Relaxed structures from a DFT study of Pt(CH3)3Cp adsorbed on Si-terminated PtSi(011) (axes b < a < c) precovered with 2.5 H per nm²

They can include metastable forms and reference structures, such as a clean host or a free molecule. Learned potentials proposed many of the starting structures, and made any amorphous part.

A slab (C8H18Pt49Si48), relaxed in rev-vdW-DF2 with the first 48 atoms held:
123
Lattice="13.2958 0 0 -5.9615 11.8844 0 0 0 27.5" pbc="T T F"
Si 6.135 1.099 6
Si 12.101 1.52 6
Si 1.321 4.07 6
Si 7.286 4.491 6
Si -3.494 7.041 6
Si 2.472 7.462 6
Si 4.988 10.012 6
Si -2.342 10.433 6
Pt 3.877 0.831 6.859
Pt 8.06 2.352 6.859
Pt -0.938 3.802 6.859
Pt 3.245 5.323 6.859
Pt 7.544 6.773 6.859
Pt -1.569 8.294 6.859
Pt 2.729 9.744 6.859
Pt 6.912 11.265 6.859
Pt 10.164 0.376 7.21
Pt 1.167 1.826 7.21
Pt 5.35 3.347 7.21
Pt 9.648 4.797 7.21
Pt 0.535 6.318 7.21
Pt 4.834 7.768 7.21
Pt -4.279 9.289 7.21
Pt 0.019 10.739 7.21
Si 7.906 0.108 8.069
Si 10.422 2.658 8.069
Si 3.091 3.079 8.069
Si 5.607 5.629 8.069
Si -1.723 6.051 8.069
Si 0.793 8.601 8.069
Si 6.758 9.022 8.069
Si -4.021 11.572 8.069
Si 4.608 0.151 9.099
Si 7.124 2.701 9.099
Si -0.206 3.122 9.099
Si 2.31 5.672 9.099
Si 8.275 6.093 9.099
Si -2.505 8.643 9.099
Si 3.461 9.065 9.099
Si 5.977 11.615 9.099
Pt 0.567 0.984 9.958
Pt 4.866 2.433 9.958
Pt 9.049 3.955 9.958
Pt 0.051 5.405 9.958
Pt 4.234 6.926 9.958
Pt 8.533 8.376 9.958
Pt -0.58 9.897 9.958
Pt 3.719 11.347 9.958
Pt 6.935 0.489 10.248
Pt 1.539 7.894 10.247
Pt 11.173 1.959 10.271
Pt 2.128 3.445 10.269
Pt 6.366 4.926 10.267
Pt -2.68 6.411 10.262
Pt 5.797 9.383 10.266
Pt -3.266 10.867 10.265
Si 1.703 10.217 11.033
Si 2.852 1.296 11.082
Si 8.944 1.64 11.125
Si -1.974 4.266 11.133
Si 4.123 4.615 11.081
Si 6.527 7.236 11.073
Si -0.697 7.573 11.126
Si 7.787 10.56 11.083
Si -0.445 1.207 12.319
Si 5.52 1.641 12.306
Si 8.049 4.171 12.28
Si 0.69 4.592 12.286
Si 3.244 7.11 12.294
Si 9.192 7.579 12.311
Si -1.606 10.109 12.281
Si 4.393 10.546 12.273
Pt 10.02 5.404 13.049
Pt 0.897 6.898 13.048
Pt 0.391 11.315 12.973
Pt 10.525 0.943 13.094
Pt 1.544 2.397 13.052
Pt 5.7 3.938 13.052
Pt 5.212 8.334 13.055
Pt 2.447 9.304 13.076
Pt -3.93 9.875 13.072
Pt 3.568 0.406 13.163
Pt 7.831 1.891 13.212
Pt -1.251 3.374 13.22
Pt 3.007 4.843 13.165
Pt 7.232 6.346 13.152
Pt -1.782 7.853 13.246
Pt 6.685 10.789 13.172
Si 1.302 0.157 14.117
Si 3.803 2.712 14.117
Si 4.966 6.087 14.117
Si 7.458 8.641 14.116
Si 0.212 9.101 14.089
Si 2.599 11.579 14.107
Si 9.759 3.127 14.166
Si -1.006 5.675 14.172
H 1.021 0.311 15.582
H 4.073 2.509 15.578
H 4.686 6.246 15.584
H 7.714 8.442 15.58
C 0.554 9.48 16.031
C 2.357 11.142 16.023
H 0.152 11.72 16.161
C 0.888 10.933 16.341
C 1.874 8.835 16.399
C 2.877 9.783 16.419
H 2.03 7.759 16.48
H 8.778 0.1 16.567
H -0.337 9.073 16.554
H 3.934 9.548 16.553
Pt 1.324 9.99 18.317
H 8.716 0.148 18.986
H -1.078 10.398 19.144
H 5.825 0.021 19.377
H 3.605 10.503 19.453
C -0.124 10.815 19.505
C 2.654 11.048 19.463
H 0.89 7.699 19.559
H 2.651 8.047 19.605
C 1.648 8.477 19.743
H 2.291 11.159 20.491
H 0.008 10.561 20.564
H 1.546 8.842 20.774

A slab (C8H18Pt49Si48), relaxed in rev-vdW-DF2 with the first 48 atoms held:
123
Lattice="13.2958 0 0 -5.9615 11.8844 0 0 0 27.5" pbc="T T F"
Si 6.135 1.099 6
Si 12.101 1.52 6
Si 1.321 4.07 6
Si 7.286 4.491 6
Si -3.494 7.041 6
Si 2.472 7.462 6
Si 4.988 10.012 6
Si -2.342 10.433 6
Pt 3.877 0.831 6.859
Pt 8.06 2.352 6.859
Pt -0.938 3.802 6.859
Pt 3.245 5.323 6.859
Pt 7.544 6.773 6.859
Pt -1.569 8.294 6.859
Pt 2.729 9.744 6.859
Pt 6.912 11.265 6.859
Pt 10.164 0.376 7.21
Pt 1.167 1.826 7.21
Pt 5.35 3.347 7.21
Pt 9.648 4.797 7.21
Pt 0.535 6.318 7.21
Pt 4.834 7.768 7.21
Pt -4.279 9.289 7.21
Pt 0.019 10.739 7.21
Si 7.906 0.108 8.069
Si 10.422 2.658 8.069
Si 3.091 3.079 8.069
Si 5.607 5.629 8.069
Si -1.723 6.051 8.069
Si 0.793 8.601 8.069
Si 6.758 9.022 8.069
Si -4.021 11.572 8.069
Si 4.608 0.151 9.099
Si 7.124 2.701 9.099
Si -0.206 3.122 9.099
Si 2.31 5.672 9.099
Si 8.275 6.093 9.099
Si -2.505 8.643 9.099
Si 3.461 9.065 9.099
Si 5.977 11.615 9.099
Pt 0.567 0.984 9.958
Pt 4.866 2.433 9.958
Pt 9.049 3.955 9.958
Pt 0.051 5.405 9.958
Pt 4.234 6.926 9.958
Pt 8.533 8.376 9.958
Pt -0.58 9.897 9.958
Pt 3.719 11.347 9.958
Pt 6.944 0.469 10.264
Pt 11.181 1.959 10.26
Pt 2.13 3.445 10.264
Pt 6.365 4.935 10.261
Pt -2.681 6.411 10.268
Pt 1.553 7.903 10.274
Pt 5.797 9.381 10.265
Pt -3.265 10.876 10.261
Si 2.835 1.299 11.097
Si 8.943 1.644 11.108
Si -1.973 4.263 11.093
Si 4.125 4.615 11.114
Si 6.506 7.237 11.099
Si -0.688 7.587 11.09
Si 1.719 10.209 11.074
Si 7.788 10.559 11.108
Si -0.384 1.191 12.288
Si 5.55 1.617 12.293
Si 8.093 4.163 12.286
Si 0.748 4.59 12.303
Si 3.276 7.131 12.289
Si 9.221 7.552 12.295
Si -1.56 10.112 12.279
Si 4.416 10.518 12.296
Pt 10.56 0.943 13.013
Pt 5.748 3.922 13.01
Pt 0.926 6.896 13.049
Pt -3.894 9.864 13.016
Pt 1.569 2.408 13.101
Pt 10.049 5.375 13.107
Pt 5.245 8.34 13.103
Pt 2.456 9.308 13.149
Pt 0.419 11.319 13.062
Pt 3.579 0.398 13.165
Pt 7.857 1.886 13.213
Pt -1.225 3.361 13.151
Pt 3.048 4.864 13.229
Pt 7.264 6.335 13.165
Pt -1.773 7.829 13.203
Pt 6.713 10.807 13.222
Si 3.842 2.71 14.103
Si 9.801 3.102 14.142
Si -0.978 5.666 14.093
Si 4.991 6.079 14.15
Si 7.508 8.649 14.101
Si 0.189 9.064 14.061
Si 2.69 11.617 14.093
Si 1.313 0.146 14.169
H -0.705 5.435 15.549
H 4.129 2.522 15.562
H 7.787 8.468 15.564
H 2.933 11.439 15.565
H -1.384 11.269 15.915
C -0.062 9.432 16.161
C -1.302 10.229 16.226
H 0.919 9.888 16.339
C -2.372 9.372 16.526
H -3.427 9.633 16.494
C -1.831 8.067 16.845
C -0.432 8.134 16.751
H 0.258 7.308 16.908
H -2.415 7.185 17.102
Pt -1.071 9.609 18.468
H 5.982 0.056 18.816
H 4.2 0.213 18.983
C -0.883 11.501 19.265
H -3.438 9.988 19.509
H 1.205 9.046 19.605
H -2.843 8.321 19.88
C -2.588 9.388 19.856
C 0.173 8.936 19.969
H -0.035 7.875 20.162
H -0.779 11.487 20.356
H -2.265 9.723 20.848
H 0.054 9.507 20.898

A slab (C8H18Pt49Si48), relaxed in rev-vdW-DF2 with the first 48 atoms held:
123
Lattice="13.2958 0 0 -5.9615 11.8844 0 0 0 27.5" pbc="T T F"
Si 6.135 1.099 6
Si 12.101 1.52 6
Si 1.321 4.07 6
Si 7.286 4.491 6
Si -3.494 7.041 6
Si 2.472 7.462 6
Si 4.988 10.012 6
Si -2.342 10.433 6
Pt 3.877 0.831 6.859
Pt 8.06 2.352 6.859
Pt -0.938 3.802 6.859
Pt 3.245 5.323 6.859
Pt 7.544 6.773 6.859
Pt -1.569 8.294 6.859
Pt 2.729 9.744 6.859
Pt 6.912 11.265 6.859
Pt 10.164 0.376 7.21
Pt 1.167 1.826 7.21
Pt 5.35 3.347 7.21
Pt 9.648 4.797 7.21
Pt 0.535 6.318 7.21
Pt 4.834 7.768 7.21
Pt -4.279 9.289 7.21
Pt 0.019 10.739 7.21
Si 7.906 0.108 8.069
Si 10.422 2.658 8.069
Si 3.091 3.079 8.069
Si 5.607 5.629 8.069
Si -1.723 6.051 8.069
Si 0.793 8.601 8.069
Si 6.758 9.022 8.069
Si -4.021 11.572 8.069
Si 4.608 0.151 9.099
Si 7.124 2.701 9.099
Si -0.206 3.122 9.099
Si 2.31 5.672 9.099
Si 8.275 6.093 9.099
Si -2.505 8.643 9.099
Si 3.461 9.065 9.099
Si 5.977 11.615 9.099
Pt 0.567 0.984 9.958
Pt 4.866 2.433 9.958
Pt 9.049 3.955 9.958
Pt 0.051 5.405 9.958
Pt 4.234 6.926 9.958
Pt 8.533 8.376 9.958
Pt -0.58 9.897 9.958
Pt 3.719 11.347 9.958
Pt 6.938 0.472 10.276
Pt 11.179 1.965 10.255
Pt 2.131 3.446 10.27
Pt 6.367 4.928 10.27
Pt -2.677 6.407 10.257
Pt 1.553 7.902 10.271
Pt 5.792 9.382 10.265
Pt -3.267 10.877 10.259
Si 2.835 1.298 11.101
Si 8.939 1.649 11.107
Si -1.966 4.265 11.115
Si 4.123 4.619 11.08
Si 6.521 7.239 11.079
Si -0.679 7.571 11.099
Si 1.698 10.211 11.079
Si 7.785 10.562 11.108
Si -0.396 1.201 12.29
Si 5.542 1.618 12.312
Si 8.045 4.172 12.274
Si 0.714 4.609 12.289
Si 3.229 7.143 12.307
Si 9.186 7.566 12.288
Si -1.564 10.105 12.289
Si 4.399 10.524 12.281
Pt 10.552 0.96 12.998
Pt 10.019 5.384 13.03
Pt -3.909 9.871 13.014
Pt 1.562 2.409 13.092
Pt 5.707 3.929 13.051
Pt 0.892 6.917 13.102
Pt 5.217 8.34 13.066
Pt 0.387 11.301 13.112
Pt 3.575 0.399 13.173
Pt 7.843 1.896 13.212
Pt -1.229 3.36 13.185
Pt 3.019 4.859 13.167
Pt 7.234 6.346 13.158
Pt -1.789 7.817 13.171
Pt 2.418 9.329 13.152
Pt 6.7 10.806 13.215
Si 3.822 2.72 14.114
Si -1.007 5.639 14.13
Si 4.973 6.089 14.122
Si 7.472 8.647 14.105
Si 2.703 11.628 14.055
Si 1.298 0.156 14.16
Si 9.789 3.118 14.15
Si 0.152 9.065 14.233
H -2.634 9.802 15.544
H 3.01 11.467 15.514
H 4.083 2.514 15.577
H 4.682 6.244 15.586
H 7.765 8.479 15.566
H -2.372 8.038 15.772
H 6.639 0.42 15.943
H 2.526 9.331 16.04
H 1.907 7.647 16.094
C -2.262 9.028 16.226
H -0.332 6.715 16.484
H -1.891 11.807 16.515
C 1.887 8.626 16.583
Pt -0.16 9.39 16.637
C 0.323 11.76 16.814
C -1.038 11.492 17.112
H -2.783 9.058 17.191
C -0.384 7.419 17.327
H 2.195 8.538 17.633
H -1.359 7.336 17.82
C 1.112 11.265 17.896
H 2.198 11.295 17.947
H 0.421 7.202 18.038
C -1.081 10.81 18.385
H -1.98 10.469 18.891
C 0.245 10.682 18.858
H 0.55 10.178 19.772

A slab (C8H18Pt49Si48), relaxed in rev-vdW-DF2 with the first 48 atoms held:
123
Lattice="13.2958 0 0 -5.9615 11.8844 0 0 0 27.5" pbc="T T F"
Si 6.135 1.099 6
Si 12.101 1.52 6
Si 1.321 4.07 6
Si 7.286 4.491 6
Si -3.494 7.041 6
Si 2.472 7.462 6
Si 4.988 10.012 6
Si -2.342 10.433 6
Pt 3.877 0.831 6.859
Pt 8.06 2.352 6.859
Pt -0.938 3.802 6.859
Pt 3.245 5.323 6.859
Pt 7.544 6.773 6.859
Pt -1.569 8.294 6.859
Pt 2.729 9.744 6.859
Pt 6.912 11.265 6.859
Pt 10.164 0.376 7.21
Pt 1.167 1.826 7.21
Pt 5.35 3.347 7.21
Pt 9.648 4.797 7.21
Pt 0.535 6.318 7.21
Pt 4.834 7.768 7.21
Pt -4.279 9.289 7.21
Pt 0.019 10.739 7.21
Si 7.906 0.108 8.069
Si 10.422 2.658 8.069
Si 3.091 3.079 8.069
Si 5.607 5.629 8.069
Si -1.723 6.051 8.069
Si 0.793 8.601 8.069
Si 6.758 9.022 8.069
Si -4.021 11.572 8.069
Si 4.608 0.151 9.099
Si 7.124 2.701 9.099
Si -0.206 3.122 9.099
Si 2.31 5.672 9.099
Si 8.275 6.093 9.099
Si -2.505 8.643 9.099
Si 3.461 9.065 9.099
Si 5.977 11.615 9.099
Pt 0.567 0.984 9.958
Pt 4.866 2.433 9.958
Pt 9.049 3.955 9.958
Pt 0.051 5.405 9.958
Pt 4.234 6.926 9.958
Pt 8.533 8.376 9.958
Pt -0.58 9.897 9.958
Pt 3.719 11.347 9.958
Pt 6.941 0.471 10.262
Pt 11.179 1.965 10.262
Pt 2.135 3.437 10.268
Pt 6.375 4.93 10.268
Pt -2.683 6.409 10.266
Pt 1.549 7.904 10.257
Pt 5.795 9.383 10.266
Pt -3.264 10.875 10.259
Si 2.844 1.288 11.1
Si 8.938 1.646 11.111
Si -1.975 4.265 11.1
Si 4.132 4.615 11.073
Si 6.525 7.239 11.081
Si -0.695 7.595 11.1
Si 1.689 10.209 11.101
Si 7.793 10.557 11.114
Si -0.397 1.192 12.292
Si 5.552 1.619 12.31
Si 8.065 4.174 12.287
Si 0.737 4.565 12.265
Si 3.263 7.132 12.295
Si 9.2 7.563 12.299
Si -1.544 10.109 12.287
Si 4.404 10.529 12.294
Pt 10.556 0.955 13.014
Pt 0.924 6.89 13.004
Pt -3.893 9.873 13.019
Pt 1.567 2.392 13.095
Pt 5.718 3.932 13.05
Pt 10.033 5.382 13.073
Pt 5.22 8.34 13.072
Pt 0.419 11.314 13.093
Pt 3.59 0.396 13.168
Pt 7.851 1.9 13.217
Pt -1.228 3.365 13.178
Pt 3.03 4.844 13.163
Pt 7.24 6.347 13.16
Pt -1.787 7.839 13.202
Pt 2.433 9.31 13.17
Pt 6.702 10.8 13.216
Si -0.986 5.677 14.036
Si 3.836 2.708 14.111
Si 4.986 6.08 14.122
Si 7.49 8.646 14.105
Si 2.691 11.628 14.096
Si 1.314 0.133 14.161
Si 9.787 3.109 14.162
Si 0.165 9.049 14.171
H 4.072 2.521 15.581
H 4.688 6.228 15.587
H 7.778 8.478 15.566
H 2.964 11.451 15.557
H 1.611 4.981 15.909
C -0.567 5.622 16.105
C 0.606 4.732 16.248
H -0.468 6.71 16.232
H 0.766 2.559 16.69
C 0.163 3.464 16.651
C -1.665 4.878 16.753
H 10.618 5.257 16.876
C -1.248 3.557 16.968
H 11.421 2.735 17.305
Pt -0.046 4.935 18.472
H 1.842 6.717 18.612
H 2.529 5.1 18.989
C 1.692 5.786 19.18
H -1.271 7.032 19.407
H 0.916 2.835 19.681
C -1.074 6.052 19.868
C 0.181 3.576 20.017
H -2.028 5.558 20.098
H -0.797 3.111 20.19
H 1.638 6.016 20.251
H -0.503 6.195 20.794
H 0.531 4.074 20.927

A slab (C8H18Pt49Si48), relaxed in rev-vdW-DF2 with the first 48 atoms held:
123
Lattice="13.2958 0 0 -5.9615 11.8844 0 0 0 27.5" pbc="T T F"
Si 6.135 1.099 6
Si 12.101 1.52 6
Si 1.321 4.07 6
Si 7.286 4.491 6
Si -3.494 7.041 6
Si 2.472 7.462 6
Si 4.988 10.012 6
Si -2.342 10.433 6
Pt 3.877 0.831 6.859
Pt 8.06 2.352 6.859
Pt -0.938 3.802 6.859
Pt 3.245 5.323 6.859
Pt 7.544 6.773 6.859
Pt -1.569 8.294 6.859
Pt 2.729 9.744 6.859
Pt 6.912 11.265 6.859
Pt 10.164 0.376 7.21
Pt 1.167 1.826 7.21
Pt 5.35 3.347 7.21
Pt 9.648 4.797 7.21
Pt 0.535 6.318 7.21
Pt 4.834 7.768 7.21
Pt -4.279 9.289 7.21
Pt 0.019 10.739 7.21
Si 7.906 0.108 8.069
Si 10.422 2.658 8.069
Si 3.091 3.079 8.069
Si 5.607 5.629 8.069
Si -1.723 6.051 8.069
Si 0.793 8.601 8.069
Si 6.758 9.022 8.069
Si -4.021 11.572 8.069
Si 4.608 0.151 9.099
Si 7.124 2.701 9.099
Si -0.206 3.122 9.099
Si 2.31 5.672 9.099
Si 8.275 6.093 9.099
Si -2.505 8.643 9.099
Si 3.461 9.065 9.099
Si 5.977 11.615 9.099
Pt 0.567 0.984 9.958
Pt 4.866 2.433 9.958
Pt 9.049 3.955 9.958
Pt 0.051 5.405 9.958
Pt 4.234 6.926 9.958
Pt 8.533 8.376 9.958
Pt -0.58 9.897 9.958
Pt 3.719 11.347 9.958
Pt 6.943 0.468 10.278
Pt 11.189 1.956 10.256
Pt 2.126 3.446 10.268
Pt 6.356 4.935 10.261
Pt -2.675 6.409 10.261
Pt 1.554 7.902 10.274
Pt 5.793 9.385 10.264
Pt -3.268 10.879 10.258
Si 2.833 1.3 11.098
Si 8.945 1.648 11.069
Si -1.949 4.263 11.103
Si 4.118 4.619 11.116
Si 6.499 7.24 11.1
Si -0.676 7.573 11.102
Si 1.702 10.208 11.079
Si 7.781 10.566 11.111
Si -0.408 1.215 12.289
Si 5.53 1.609 12.294
Si 8.055 4.165 12.283
Si 0.737 4.617 12.295
Si 3.248 7.151 12.296
Si 9.195 7.566 12.285
Si -1.563 10.102 12.292
Si 4.401 10.533 12.293
Pt 10.541 0.971 13.027
Pt 5.726 3.921 13.022
Pt 10.023 5.372 13.026
Pt -3.91 9.877 13.001
Pt 1.559 2.418 13.092
Pt 0.906 6.921 13.099
Pt 5.224 8.356 13.103
Pt 2.427 9.33 13.147
Pt 0.385 11.295 13.111
Pt 3.571 0.403 13.173
Pt 7.841 1.873 13.159
Pt -1.214 3.386 13.195
Pt 3.029 4.881 13.223
Pt 7.235 6.345 13.171
Pt -1.785 7.81 13.174
Pt 6.698 10.828 13.226
Si 3.822 2.724 14.105
Si 9.806 3.113 14.098
Si -0.992 5.646 14.12
Si 7.485 8.666 14.1
Si 2.702 11.625 14.066
Si 1.296 0.164 14.161
Si 4.965 6.092 14.157
Si 0.164 9.066 14.237
H -2.612 9.886 15.533
H 3.001 11.445 15.525
H 4.106 2.533 15.564
H 9.536 3.276 15.563
H 7.785 8.48 15.556
H -2.407 8.116 15.768
H 6.629 0.452 15.958
H 1.915 7.636 16.093
H 2.553 9.313 16.063
C -2.262 9.105 16.218
H -0.341 6.725 16.44
C 1.897 8.611 16.59
Pt -0.149 9.396 16.624
H -1.873 11.809 16.619
C 0.351 11.777 16.835
H -2.779 9.156 17.185
C -0.995 11.488 17.176
C -0.409 7.423 17.286
H 2.187 8.511 17.645
H -1.397 7.342 17.755
C 1.183 11.287 17.886
H 2.269 11.331 17.901
H 0.377 7.193 18.014
C -0.985 10.785 18.438
C 0.358 10.675 18.865
H -1.862 10.426 18.972
H 0.701 10.162 19.76

A slab (C8H18Pt49Si48), relaxed in rev-vdW-DF2 with the first 48 atoms held:
123
Lattice="13.2958 0 0 -5.9615 11.8844 0 0 0 27.5" pbc="T T F"
Si 6.135 1.099 6
Si 12.101 1.52 6
Si 1.321 4.07 6
Si 7.286 4.491 6
Si -3.494 7.041 6
Si 2.472 7.462 6
Si 4.988 10.012 6
Si -2.342 10.433 6
Pt 3.877 0.831 6.859
Pt 8.06 2.352 6.859
Pt -0.938 3.802 6.859
Pt 3.245 5.323 6.859
Pt 7.544 6.773 6.859
Pt -1.569 8.294 6.859
Pt 2.729 9.744 6.859
Pt 6.912 11.265 6.859
Pt 10.164 0.376 7.21
Pt 1.167 1.826 7.21
Pt 5.35 3.347 7.21
Pt 9.648 4.797 7.21
Pt 0.535 6.318 7.21
Pt 4.834 7.768 7.21
Pt -4.279 9.289 7.21
Pt 0.019 10.739 7.21
Si 7.906 0.108 8.069
Si 10.422 2.658 8.069
Si 3.091 3.079 8.069
Si 5.607 5.629 8.069
Si -1.723 6.051 8.069
Si 0.793 8.601 8.069
Si 6.758 9.022 8.069
Si -4.021 11.572 8.069
Si 4.608 0.151 9.099
Si 7.124 2.701 9.099
Si -0.206 3.122 9.099
Si 2.31 5.672 9.099
Si 8.275 6.093 9.099
Si -2.505 8.643 9.099
Si 3.461 9.065 9.099
Si 5.977 11.615 9.099
Pt 0.567 0.984 9.958
Pt 4.866 2.433 9.958
Pt 9.049 3.955 9.958
Pt 0.051 5.405 9.958
Pt 4.234 6.926 9.958
Pt 8.533 8.376 9.958
Pt -0.58 9.897 9.958
Pt 3.719 11.347 9.958
Pt 6.946 0.469 10.265
Pt 11.18 1.964 10.262
Pt 2.132 3.438 10.263
Pt 6.367 4.933 10.255
Pt -2.682 6.413 10.265
Pt 1.552 7.907 10.261
Pt 5.799 9.384 10.264
Pt -3.265 10.876 10.265
Si 2.852 1.293 11.091
Si 8.941 1.643 11.109
Si -1.974 4.268 11.097
Si 4.128 4.616 11.104
Si 6.51 7.238 11.089
Si -0.688 7.587 11.112
Si 1.694 10.208 11.1
Si 7.794 10.556 11.11
Si -0.392 1.194 12.279
Si 5.572 1.605 12.298
Si 8.104 4.16 12.284
Si 0.746 4.585 12.298
Si 3.279 7.139 12.284
Si 9.235 7.555 12.3
Si -1.53 10.107 12.291
Si 4.42 10.524 12.301
Pt 10.566 0.949 13.016
Pt 5.753 3.921 12.996
Pt 0.934 6.895 13.011
Pt -3.877 9.865 13.027
Pt 1.576 2.404 13.09
Pt 10.06 5.374 13.104
Pt 7.263 6.329 13.142
Pt 5.241 8.343 13.099
Pt 0.434 11.313 13.109
Pt 3.603 0.4 13.164
Pt 7.869 1.889 13.222
Pt -1.219 3.369 13.161
Pt 3.046 4.864 13.212
Pt -1.763 7.835 13.226
Pt 2.452 9.311 13.165
Pt 6.72 10.801 13.228
Si 1.329 0.144 14.111
Si 3.858 2.719 14.09
Si -0.967 5.682 14.11
Si 4.995 6.074 14.133
Si 7.51 8.632 14.095
Si 0.18 9.05 14.147
Si 2.705 11.622 14.111
Si 9.805 3.111 14.15
H 7.798 8.382 15.537
H 4.128 2.57 15.553
H -0.677 5.489 15.565
H 2.989 11.438 15.569
H -0.681 1.618 15.677
H 1.49 3.155 16.128
H 3.327 0.317 16.161
C -0.282 1.891 16.651
H 7.334 10.551 16.662
H -4.237 10.075 16.787
C 0.852 2.72 16.895
C 3.256 0.265 17.258
C -5.083 10.53 17.322
H -2.356 11.16 17.582
H 3.897 1.041 17.7
Pt 1.299 0.605 17.857
C 12.443 1.539 17.921
H 11.558 0.927 18.075
H 7.982 9.93 18.213
C 0.992 2.89 18.306
H 1.746 3.488 18.811
C -0.073 2.162 18.932
H -3.42 10.74 19.454
C -4 11.652 19.634
H -0.24 2.079 20.003
H 2.588 0.505 20.154
H -4.88 11.407 20.244
